[WC] Bi1 Fe1 O6 Sb1 Sc1 (R3) (remark: doubtful: it includes the strain energy of another functional's geometry): excess enthalpy over a mechanical mixture of R3 Bi₂ScFeO₆ and R3 Sb₂ScFeO₆ = -0.703 meV/atom